| Crystal | Symmetry | System | Functional | Mean electron mass [m_e] |
|---|---|---|---|---|
| Cd4SSe2Te | P-4m2, tetragonal | uniaxial [001] strain of -0.5% | DFT-r2SCAN | 0.10 |